Simulation summary

Compound  Space group  System  Theory  Remark  Ionization potential [eV]
Hf2PtSe4Te2  -  sheet  MS-B86bl  doubtful  4.7
CsNaPH  P3m1  (11-20) surface, 20.3 Å film  r2SCAN+D3(BJ)  -  3.0
FrCuAs  C2/m  (110) surface, 11.9 Å film  TM  -  3.7
trigonal TiSiC2  No. 156  (11-20) facet, thickness t = 4.9 Å  WC  -  4.0
BaCaCdAsBi  Cmc21  (100) surface, 9.1 Å film  DFT (PBEsol)  -  3.7
ZrBrCl  -  neutral bromine on the chlorine site (Br_Cl) in a sheet, simulation box of 36 atoms  HISS  -  4.9
tetragonal Cu2MgSiSe4  No. 121  (100) facet, thickness t = 8.5 Å  hybrid DFT (HSE06)  doubtful: the cells may differ in a second way, such as a distortion that only some of them made, so their differences needn't come from the stated change  6.0
tetragonal cadmium tin selenide (CdSn4Se5)  No. 139  (100) facet, thickness t = 8.4 Å  SCAN+rVV10  -  5.0
trigonal InSiTe3  No. 162  two-dimensional (2D) nanosheet, 1 monolayer  r2SCAN+D3(BJ)  -  5.5
hexagonal tin zinc selenide (SnZnSe2)  No. 186  two-dimensional (2D) nanosheet, N = 2 layers  r2SCAN+D3(BJ)  doubtful  6.5
orthorhombic cesium mercury indium selenide (CsHg2InSe4)  No. 23  (010) facet, thickness t = 12.6 Å  SOGGA  -  5.6
rhombohedral Al4InP4As  No. 160  (11-20) facet, thickness t = 4.0 Å  HLE16  -  7.1
monoclinic NaO2Cl  No. 15  (110) facet, thickness t = 12.9 Å  r2SCAN+rVV10  -  5.1
In4Se3S  -  sulfur-site phosphorus (P_S) (site 2 of 2) in a sheet, sublattice concentration 1/4  hybrid DFT (HSE06)  -  6.3
CoTeI  C2/m  sheet, 2 layers  hybrid DFT (HSE06)  -  5.4
rhombohedral copper tin chloride (Cu2SnCl6)  No. 146  two-dimensional (2D) nanosheet, 1 monolayer  DFT (LDA)  -  6.3
tetragonal beryllium zinc telluride (BeZnTe2)  No. 122  (110) facet, thickness t = 4.1 Å  DFT (r2SCAN)  -  5.8
rhombohedral cobalt platinum fluoride (CoPtF6)  No. 148  (10-10) facet, thickness t = 5.8 Å  HISS  doubtful  9.5
orthorhombic magnesium zinc sulfide (MgZnS2)  No. 62  (001) facet, thickness t = 20.6 Å  PBEsol+D3(BJ)  -  5.7
triclinic magnesium tantalum oxide (Mg2Ta2O7)  No. 2  (010) facet, thickness t = 5.1 Å  TASK  -  7.0
tetragonal yttrium scandium nitride (YSc2N3)  No. 129  (100) facet, thickness t = 9.8 Å  r2SCAN+rVV10  -  3.3
monoclinic HfTlS2Cl  No. 11  (100) facet, thickness t = 16.0 Å  DFT (PBEsol)  -  5.7
monoclinic Zn3SeTe2  No. 9  (010) facet, thickness t = 6.3 Å  DFT (LDA)  -  5.4
CsK2Cl3  Immm  (010) surface, 13.1 Å film  DFT (PBEsol)  -  6.0
Ba2SeTe  Pmmn  (100) surface, 11.9 Å film  HSEsol  -  4.4
Fe2PVO7  -  (010) slab, ~8 Å thick ({11-20} of the parent hexagonal lattice), outermost O replaced by S  hybrid DFT (HSE06)  -  6.2
AcZnAsO  P4/nmm  (101) surface, 7.6 Å film  BEEF-vdW  -  2.9
Zr2Sn2S7Se  Pm  sheet, 2 layers  HSE12  doubtful  7.3
WSTe  -  two-dimensional (2D) nanosheet  HISS  doubtful  6.3
monoclinic magnesium cadmium chloride (MgCd2Cl6)  No. 12  two-dimensional (2D) nanosheet, N = 2 layers  DFT (LDA)  -  8.1
Rb2KTcO4  I-4  (100) surface, 12.7 Å film  SCAN+rVV10  -  2.9
monoclinic cesium gold selenide (CsAuSe3)  No. 15  (001) facet, thickness t = 7.1 Å  BLYP  -  4.3